First-principles data

Q: What does r2SCAN+U give for triclinic Y₂Cu(SO₄)₂(TeO₃)₂ in #2?
A: The modulus of elasticity in shear is 35 GPa and the tensile modulus is 88 GPa.